Relaxed structures from a DFT study of SiCl3 adsorbed on Ni-terminated δ-Ni2Si(100) (axes b < a < c) precovered with 5.7 SiCl per nm²

They can include metastable forms and reference structures, such as a clean host or a free molecule. Learned potentials proposed many of the starting structures, and made any amorphous part.

A slab (Cl9Ni48Si31), relaxed in rev-vdW-DF2 with the first 32 atoms held:
88
Lattice="10.2355 0 0 -0.551 10.2207 0 0 0 25" pbc="T T F"
Ni 0.311 1.679 6
Ni 7.85 4.234 6
Ni 5.154 6.789 6
Ni 2.457 9.344 6
Ni 4.737 0.949 6.646
Ni 2.041 3.504 6.646
Ni 9.58 6.059 6.646
Ni 6.883 8.614 6.646
Si 9.008 0.055 6.872
Si 6.311 2.61 6.872
Si 3.615 5.165 6.872
Si 0.918 7.72 6.872
Si 2.542 1.332 7.232
Si -0.155 3.887 7.232
Si 7.384 6.443 7.232
Si 4.687 8.998 7.232
Ni 8.507 2.226 7.459
Ni 5.81 4.782 7.459
Ni 3.114 7.337 7.459
Ni 0.417 9.892 7.459
Ni 6.777 0.401 8.104
Ni 4.081 2.956 8.104
Ni 1.384 5.511 8.104
Ni 8.923 8.067 8.104
Ni 0.762 2.154 8.508
Ni 8.3 4.709 8.508
Ni 5.604 7.264 8.508
Ni 2.907 9.819 8.508
Ni 9.268 0.329 9.154
Ni 6.571 2.884 9.154
Ni 3.874 5.439 9.154
Ni 1.178 7.994 9.154
Si 5.002 1.219 9.341
Si 2.3 3.757 9.322
Si 7.136 8.889 9.309
Si 9.838 6.331 9.371
Si 6.049 5.092 9.653
Si 3.372 7.616 9.722
Si 0.695 10.152 9.73
Si 8.753 2.495 9.761
Ni 2.815 1.589 9.971
Ni 0.106 4.137 9.96
Ni 7.643 6.719 9.951
Ni 4.926 9.259 9.973
Ni 7.193 0.896 10.598
Ni 1.789 6.061 10.563
Ni 9.436 8.534 10.622
Ni 4.661 3.419 10.655
Ni 7.677 4.265 10.953
Ni 0.346 1.64 11.05
Ni 5.168 6.755 11.076
Ni 2.4 9.237 11.163
Ni 4.715 0.883 11.637
Ni 2.098 3.411 11.61
Ni 9.52 5.927 11.646
Ni 6.882 8.64 11.554
Si 3.594 5.17 11.684
Si 9.018 0.033 11.918
Si 6.3 2.569 12.102
Si -0.046 3.791 12.244
Si 7.358 6.508 12.237
Si 0.861 7.665 12.161
Si 2.485 1.196 12.266
Ni 8.515 2.276 12.275
Si 4.722 8.976 12.286
Ni 3.168 7.317 12.669
Ni 0.351 9.863 12.662
Ni 5.829 4.85 12.774
Ni 1.392 5.493 12.921
Ni 8.895 8.027 12.975
Ni 6.859 0.389 13.09
Ni 4.079 2.853 13.084
Si 8.043 4.296 13.317
Si 4.972 6.672 13.826
Si 4.947 1.039 13.985
Si 2.212 3.739 14.027
Si 2.706 6.098 14.609
Si 4.538 4.378 14.659
Si 9.66 9.672 14.708
Cl 8.234 0.421 15.06
Cl 9.096 7.635 15.214
Cl 8.378 4.429 15.362
Cl 5.833 7.615 15.452
Cl 4.182 0.246 15.719
Cl 1.305 2.879 15.655
Cl 2.257 6.78 16.494
Cl 0.315 10.076 16.545
Cl 5.111 3.979 16.591

A slab (Cl9Ni48Si31), relaxed in rev-vdW-DF2 with the first 32 atoms held:
88
Lattice="10.2355 0 0 -0.551 10.2207 0 0 0 25" pbc="T T F"
Ni 0.311 1.679 6
Ni 7.85 4.234 6
Ni 5.154 6.789 6
Ni 2.457 9.344 6
Ni 4.737 0.949 6.646
Ni 2.041 3.504 6.646
Ni 9.58 6.059 6.646
Ni 6.883 8.614 6.646
Si 9.008 0.055 6.872
Si 6.311 2.61 6.872
Si 3.615 5.165 6.872
Si 0.918 7.72 6.872
Si 2.542 1.332 7.232
Si -0.155 3.887 7.232
Si 7.384 6.443 7.232
Si 4.687 8.998 7.232
Ni 8.507 2.226 7.459
Ni 5.81 4.782 7.459
Ni 3.114 7.337 7.459
Ni 0.417 9.892 7.459
Ni 6.777 0.401 8.104
Ni 4.081 2.956 8.104
Ni 1.384 5.511 8.104
Ni 8.923 8.067 8.104
Ni 0.762 2.154 8.508
Ni 8.3 4.709 8.508
Ni 5.604 7.264 8.508
Ni 2.907 9.819 8.508
Ni 9.268 0.329 9.154
Ni 6.571 2.884 9.154
Ni 3.874 5.439 9.154
Ni 1.178 7.994 9.154
Si 5.008 1.219 9.328
Si 2.293 3.769 9.318
Si 7.14 8.89 9.317
Si 9.832 6.335 9.361
Si 6.056 5.088 9.659
Si 3.371 7.609 9.723
Si 0.692 10.151 9.719
Si 8.749 2.485 9.767
Ni 2.815 1.6 9.931
Ni 0.093 4.139 9.958
Ni 7.633 6.717 9.981
Ni 4.921 9.259 9.961
Ni 7.211 0.875 10.615
Ni 1.777 6.067 10.567
Ni 9.425 8.545 10.597
Ni 4.657 3.422 10.656
Ni 7.684 4.246 10.978
Ni 0.314 1.603 11.075
Ni 5.153 6.728 11.106
Ni 2.4 9.224 11.148
Ni 6.841 8.63 11.546
Ni 4.701 0.886 11.612
Ni 2.042 3.413 11.596
Ni 9.504 5.953 11.62
Si 3.556 5.146 11.683
Si 8.45 10.203 12.022
Si 6.281 2.548 12.1
Si 2.47 1.2 12.175
Si -0.11 3.793 12.233
Si 0.83 7.655 12.178
Ni 8.496 2.236 12.338
Si 7.347 6.492 12.286
Si 4.67 8.96 12.268
Ni 3.121 7.297 12.655
Ni 0.398 9.855 12.691
Ni 5.809 4.804 12.775
Ni 1.337 5.471 12.935
Ni 8.875 8.03 12.922
Ni 6.764 0.382 13.091
Ni 4.001 2.848 13.073
Si 7.968 4.225 13.38
Si 4.939 6.646 13.78
Si 4.862 1.048 13.977
Si 2.157 3.729 14.056
Si 4.502 4.364 14.648
Si 2.68 6.094 14.599
Si 8.817 8.825 14.949
Cl 0.397 10.007 15.057
Cl 7.877 0.238 15.179
Cl 8.405 4.571 15.375
Cl 5.811 7.518 15.443
Cl 4.185 0.243 15.743
Cl 1.319 2.921 15.758
Cl 2.22 6.809 16.468
Cl 5.109 3.957 16.567
Cl 8.83 8.006 16.858

A slab (Cl9Ni48Si31), relaxed in rev-vdW-DF2 with the first 32 atoms held:
88
Lattice="10.2355 0 0 -0.551 10.2207 0 0 0 25" pbc="T T F"
Ni 0.311 1.679 6
Ni 7.85 4.234 6
Ni 5.154 6.789 6
Ni 2.457 9.344 6
Ni 4.737 0.949 6.646
Ni 2.041 3.504 6.646
Ni 9.58 6.059 6.646
Ni 6.883 8.614 6.646
Si 9.008 0.055 6.872
Si 6.311 2.61 6.872
Si 3.615 5.165 6.872
Si 0.918 7.72 6.872
Si 2.542 1.332 7.232
Si -0.155 3.887 7.232
Si 7.384 6.443 7.232
Si 4.687 8.998 7.232
Ni 8.507 2.226 7.459
Ni 5.81 4.782 7.459
Ni 3.114 7.337 7.459
Ni 0.417 9.892 7.459
Ni 6.777 0.401 8.104
Ni 4.081 2.956 8.104
Ni 1.384 5.511 8.104
Ni 8.923 8.067 8.104
Ni 0.762 2.154 8.508
Ni 8.3 4.709 8.508
Ni 5.604 7.264 8.508
Ni 2.907 9.819 8.508
Ni 9.268 0.329 9.154
Ni 6.571 2.884 9.154
Ni 3.874 5.439 9.154
Ni 1.178 7.994 9.154
Si 4.983 1.199 9.323
Si 2.284 3.76 9.332
Si 9.829 6.327 9.292
Si 7.138 8.883 9.34
Si 8.766 2.511 9.735
Si 6.064 5.076 9.676
Si 3.386 7.609 9.725
Si 0.677 10.138 9.762
Ni 7.631 6.716 9.941
Ni 2.791 1.579 9.969
Ni 0.099 4.145 9.966
Ni 4.926 9.254 9.992
Ni 7.271 0.827 10.515
Ni 1.816 6.05 10.549
Ni 4.507 3.457 10.578
Ni 9.38 8.545 10.602
Ni 0.294 1.643 11.046
Ni 7.792 4.345 11.029
Ni 5.171 6.709 11.136
Ni 2.465 9.255 11.151
Ni 9.602 6.059 11.53
Ni 4.693 0.962 11.615
Si 6.304 2.613 11.631
Ni 1.983 3.427 11.621
Ni 6.874 8.584 11.601
Si 3.554 5.143 11.739
Si 8.954 0.004 12.064
Si 0.906 7.684 12.115
Si 2.457 1.229 12.258
Ni 8.468 2.259 12.282
Si 10.014 3.906 12.277
Si 7.444 6.418 12.252
Si 4.685 9.026 12.299
Ni 0.347 9.855 12.477
Ni 3.177 7.302 12.662
Ni 5.907 4.717 12.784
Ni 6.75 0.457 12.896
Ni 1.344 5.504 12.937
Ni 8.935 8.02 13.014
Ni 3.993 2.856 13.055
Si 5.051 6.636 13.72
Si 7.302 3.133 13.989
Si 2.168 3.745 14.037
Si 5.416 1.586 14.271
Si 4.53 4.393 14.624
Si 2.729 6.112 14.593
Si -0.211 9.543 14.632
Cl 9.302 7.572 15.244
Cl 5.912 7.645 15.315
Cl 9.139 0.492 15.589
Cl 8.319 4.058 15.555
Cl 1.381 2.89 15.731
Cl 1.497 9.722 15.775
Cl 5.061 0.739 16.12
Cl 5.028 4.17 16.608
Cl 2.385 6.589 16.56

A slab (Cl9Ni48Si31), relaxed in rev-vdW-DF2 with the first 32 atoms held:
88
Lattice="10.2355 0 0 -0.551 10.2207 0 0 0 25" pbc="T T F"
Ni 0.311 1.679 6
Ni 7.85 4.234 6
Ni 5.154 6.789 6
Ni 2.457 9.344 6
Ni 4.737 0.949 6.646
Ni 2.041 3.504 6.646
Ni 9.58 6.059 6.646
Ni 6.883 8.614 6.646
Si 9.008 0.055 6.872
Si 6.311 2.61 6.872
Si 3.615 5.165 6.872
Si 0.918 7.72 6.872
Si 2.542 1.332 7.232
Si -0.155 3.887 7.232
Si 7.384 6.443 7.232
Si 4.687 8.998 7.232
Ni 8.507 2.226 7.459
Ni 5.81 4.782 7.459
Ni 3.114 7.337 7.459
Ni 0.417 9.892 7.459
Ni 6.777 0.401 8.104
Ni 4.081 2.956 8.104
Ni 1.384 5.511 8.104
Ni 8.923 8.067 8.104
Ni 0.762 2.154 8.508
Ni 8.3 4.709 8.508
Ni 5.604 7.264 8.508
Ni 2.907 9.819 8.508
Ni 9.268 0.329 9.154
Ni 6.571 2.884 9.154
Ni 3.874 5.439 9.154
Ni 1.178 7.994 9.154
Si 4.992 1.219 9.312
Si 9.834 6.336 9.279
Si 7.135 8.885 9.326
Si 2.305 3.767 9.366
Si 8.751 2.517 9.723
Si 6.076 5.044 9.703
Si 3.371 7.616 9.701
Si 0.677 10.147 9.748
Ni 0.108 4.165 9.918
Ni 7.637 6.696 9.937
Ni 2.787 1.6 9.953
Ni 4.929 9.268 9.959
Ni 7.218 0.928 10.557
Ni 4.627 3.377 10.643
Ni 1.786 6.055 10.607
Ni 9.392 8.518 10.604
Ni 0.27 1.672 11.003
Ni 5.124 6.752 11.035
Ni 2.45 9.263 11.118
Ni 7.755 4.192 11.152
Ni 4.678 0.938 11.563
Si 3.57 5.108 11.646
Ni 9.554 6.03 11.552
Ni 6.85 8.556 11.566
Ni 1.992 3.415 11.681
Si 8.94 0 11.876
Si 6.329 2.563 12.131
Si 9.977 3.786 12.14
Si 0.902 7.716 12.069
Si 2.466 1.209 12.236
Si 7.345 6.389 12.21
Si 4.632 8.983 12.24
Ni 0.33 9.871 12.444
Ni 8.507 2.136 12.585
Ni 5.726 4.791 12.62
Ni 3.128 7.262 12.582
Ni 6.734 0.316 12.883
Ni 1.277 5.433 13.037
Ni 4.024 2.776 13.118
Ni 8.884 7.944 13.062
Si 5.028 6.677 13.642
Si 9.609 6.027 13.895
Si 5.154 1.159 14.088
Si 2.26 3.738 14.137
Si 2.776 6.139 14.547
Si -0.25 10.198 14.515
Si 4.599 4.41 14.576
Cl 9.261 1.726 14.838
Cl 8.548 8.766 15.241
Cl 5.752 7.605 15.355
Cl 8.704 5.163 15.53
Cl 4.885 0.595 16.053
Cl 1.644 3.244 16.052
Cl 1.055 10.157 16.109
Cl 2.352 6.837 16.432
Cl 5.324 4.144 16.483

A slab (Cl9Ni48Si31), relaxed in rev-vdW-DF2 with the first 32 atoms held:
88
Lattice="10.2355 0 0 -0.551 10.2207 0 0 0 25" pbc="T T F"
Ni 0.311 1.679 6
Ni 7.85 4.234 6
Ni 5.154 6.789 6
Ni 2.457 9.344 6
Ni 4.737 0.949 6.646
Ni 2.041 3.504 6.646
Ni 9.58 6.059 6.646
Ni 6.883 8.614 6.646
Si 9.008 0.055 6.872
Si 6.311 2.61 6.872
Si 3.615 5.165 6.872
Si 0.918 7.72 6.872
Si 2.542 1.332 7.232
Si -0.155 3.887 7.232
Si 7.384 6.443 7.232
Si 4.687 8.998 7.232
Ni 8.507 2.226 7.459
Ni 5.81 4.782 7.459
Ni 3.114 7.337 7.459
Ni 0.417 9.892 7.459
Ni 6.777 0.401 8.104
Ni 4.081 2.956 8.104
Ni 1.384 5.511 8.104
Ni 8.923 8.067 8.104
Ni 0.762 2.154 8.508
Ni 8.3 4.709 8.508
Ni 5.604 7.264 8.508
Ni 2.907 9.819 8.508
Ni 9.268 0.329 9.154
Ni 6.571 2.884 9.154
Ni 3.874 5.439 9.154
Ni 1.178 7.994 9.154
Si 5.002 1.206 9.297
Si 2.295 3.753 9.321
Si 9.818 6.323 9.329
Si 7.134 8.887 9.348
Si 8.746 2.514 9.716
Si 6.061 5.063 9.739
Si 3.396 7.617 9.675
Si 0.663 10.168 9.749
Ni 0.089 4.15 9.947
Ni 2.791 1.58 9.951
Ni 7.629 6.685 9.98
Ni 4.954 9.255 9.995
Ni 9.285 8.584 10.547
Ni 7.273 0.914 10.598
Ni 4.604 3.393 10.56
Ni 1.86 5.961 10.567
Ni 2.538 9.297 11.043
Ni 0.182 1.646 11.09
Ni 7.755 4.201 11.15
Ni 5.031 6.8 11.167
Ni 4.743 0.94 11.525
Ni 1.988 3.365 11.589
Ni 9.586 5.992 11.643
Si 0.907 7.717 11.593
Ni 6.859 8.569 11.597
Si 3.569 5.062 11.73
Si 6.288 2.555 12.146
Si 8.907 0.026 12.171
Si 9.989 3.761 12.194
Si 2.565 1.213 12.267
Si 7.399 6.422 12.286
Si 4.617 9.031 12.329
Ni 0.399 9.849 12.299
Ni 5.745 4.818 12.63
Ni 8.47 2.215 12.744
Ni 2.936 7.42 12.825
Ni 6.728 0.368 12.926
Ni 4.09 2.835 12.963
Ni 1.332 5.309 13.001
Ni 8.988 8.063 12.974
Si 4.928 6.642 13.697
Si 2.283 3.555 14.037
Si 1.073 8.551 14.013
Si -0.258 6.424 14.097
Si 4.612 4.303 14.575
Si 2.744 5.971 14.625
Si 7.326 0.566 15.023
Cl 8.268 2.536 15.077
Cl 5.87 7.518 15.323
Cl 1.386 2.703 15.679
Cl 1.7 9.565 15.706
Cl 9.104 5.694 15.816
Cl 8.346 9.666 15.851
Cl 5.902 0.649 16.527
Cl 5.313 4.099 16.491
Cl 2.394 6.36 16.613

A slab (Cl9Ni48Si31), relaxed in rev-vdW-DF2 with the first 32 atoms held:
88
Lattice="10.2355 0 0 -0.551 10.2207 0 0 0 25" pbc="T T F"
Ni 0.311 1.679 6
Ni 7.85 4.234 6
Ni 5.154 6.789 6
Ni 2.457 9.344 6
Ni 4.737 0.949 6.646
Ni 2.041 3.504 6.646
Ni 9.58 6.059 6.646
Ni 6.883 8.614 6.646
Si 9.008 0.055 6.872
Si 6.311 2.61 6.872
Si 3.615 5.165 6.872
Si 0.918 7.72 6.872
Si 2.542 1.332 7.232
Si -0.155 3.887 7.232
Si 7.384 6.443 7.232
Si 4.687 8.998 7.232
Ni 8.507 2.226 7.459
Ni 5.81 4.782 7.459
Ni 3.114 7.337 7.459
Ni 0.417 9.892 7.459
Ni 6.777 0.401 8.104
Ni 4.081 2.956 8.104
Ni 1.384 5.511 8.104
Ni 8.923 8.067 8.104
Ni 0.762 2.154 8.508
Ni 8.3 4.709 8.508
Ni 5.604 7.264 8.508
Ni 2.907 9.819 8.508
Ni 9.268 0.329 9.154
Ni 6.571 2.884 9.154
Ni 3.874 5.439 9.154
Ni 1.178 7.994 9.154
Si 4.991 1.211 9.292
Si 2.283 3.779 9.255
Si 9.846 6.344 9.418
Si 7.14 8.878 9.415
Si 8.761 2.511 9.69
Si 6.118 5.028 9.698
Si 3.354 7.618 9.743
Si 0.646 10.163 9.756
Ni 2.794 1.61 9.903
Ni 0.088 4.17 9.959
Ni 7.653 6.7 9.991
Ni 4.934 9.274 9.975
Ni 7.341 0.827 10.603
Ni 4.548 3.496 10.607
Ni 1.814 6.011 10.621
Ni 9.317 8.559 10.621
Ni 5.167 6.687 10.896
Ni 0.232 1.741 11.005
Ni 7.904 4.223 11.109
Ni 2.462 9.409 11.071
Ni 2.04 3.508 11.481
Ni 4.695 1.074 11.566
Ni 6.721 8.485 11.74
Si 6.414 2.627 11.766
Ni 9.675 5.992 11.777
Si 0.916 7.795 11.921
Si 3.597 5.145 11.977
Si 2.491 1.328 12.185
Si 8.311 10.113 12.194
Si -0.157 3.792 12.263
Si 7.452 6.328 12.257
Ni 3.157 7.337 12.28
Si 4.552 9.144 12.257
Ni 0.333 9.98 12.325
Ni 5.788 4.791 12.585
Ni 8.619 2.104 12.773
Ni 6.683 0.459 12.969
Ni 8.939 7.987 13.012
Ni 3.883 3.015 13.094
Ni 1.494 5.241 13.133
Si 5.271 6.98 13.268
Si 0.33 1.429 13.87
Si 4.871 1.233 14.044
Si 1.894 3.225 14.178
Si 9.793 6.25 14.23
Si 5.62 3.674 14.536
Si 7.256 1.974 14.603
Cl 1.535 6.589 15.061
Cl 5.355 7.466 15.279
Cl 8.796 7.922 15.28
Cl 8.958 4.777 15.435
Cl 3.873 0.189 15.52
Cl 0.336 0.553 15.756
Cl 2 3.459 16.24
Cl 5.26 4.332 16.454
Cl 7.514 1.377 16.569

A slab (Cl6Ni48Si30), relaxed in rev-vdW-DF2 with the first 32 atoms held:
84
Lattice="10.2355 0 0 -0.551 10.2207 0 0 0 25" pbc="T T F"
Ni 0.311 1.679 6
Ni 7.85 4.234 6
Ni 5.154 6.789 6
Ni 2.457 9.344 6
Ni 4.737 0.949 6.646
Ni 2.041 3.504 6.646
Ni 9.58 6.059 6.646
Ni 6.883 8.614 6.646
Si 9.008 0.055 6.872
Si 6.311 2.61 6.872
Si 3.615 5.165 6.872
Si 0.918 7.72 6.872
Si 2.542 1.332 7.232
Si -0.155 3.887 7.232
Si 7.384 6.443 7.232
Si 4.687 8.998 7.232
Ni 8.507 2.226 7.459
Ni 5.81 4.782 7.459
Ni 3.114 7.337 7.459
Ni 0.417 9.892 7.459
Ni 6.777 0.401 8.104
Ni 4.081 2.956 8.104
Ni 1.384 5.511 8.104
Ni 8.923 8.067 8.104
Ni 0.762 2.154 8.508
Ni 8.3 4.709 8.508
Ni 5.604 7.264 8.508
Ni 2.907 9.819 8.508
Ni 9.268 0.329 9.154
Ni 6.571 2.884 9.154
Ni 3.874 5.439 9.154
Ni 1.178 7.994 9.154
Si 4.996 1.21 9.304
Si 2.285 3.784 9.266
Si 9.834 6.342 9.36
Si 7.152 8.874 9.449
Si 8.754 2.508 9.693
Si 6.101 5.031 9.701
Si 3.353 7.614 9.762
Si 0.645 10.16 9.779
Ni 2.795 1.605 9.895
Ni 0.086 4.158 9.95
Ni 7.633 6.696 10.017
Ni 4.936 9.27 9.985
Ni 7.342 0.819 10.61
Ni 4.525 3.504 10.622
Ni 1.812 6.034 10.567
Ni 9.372 8.53 10.57
Ni 5.159 6.692 10.921
Ni 0.198 1.734 11.035
Ni 7.866 4.219 11.096
Ni 2.438 9.346 11.082
Ni 2.004 3.482 11.482
Ni 4.675 1.045 11.576
Ni 9.643 6.045 11.611
Si 6.386 2.615 11.766
Ni 6.714 8.475 11.767
Si 3.553 5.136 12.032
Si 2.47 1.288 12.157
Si 8.307 10.117 12.202
Si 10.002 3.882 12.275
Si 7.507 6.31 12.343
Ni 3.151 7.314 12.349
Si 0.894 7.674 12.307
Si 4.545 9.119 12.267
Ni 0.331 9.93 12.31
Ni 5.768 4.794 12.595
Ni 8.582 2.143 12.772
Ni 8.914 8.019 12.939
Ni 6.671 0.468 12.989
Ni 1.424 5.342 12.959
Ni 3.834 2.988 13.091
Si 5.255 6.957 13.314
Si 0.298 1.402 13.817
Si 4.856 1.235 14.06
Si 1.774 3.293 14.06
Si 5.531 3.687 14.546
Si 7.238 2.042 14.607
Cl 5.602 7.497 15.292
Cl 3.884 0.204 15.562
Cl 0.266 0.279 15.591
Cl 1.557 4.04 16.001
Cl 5.049 4.311 16.448
Cl 7.568 1.497 16.576
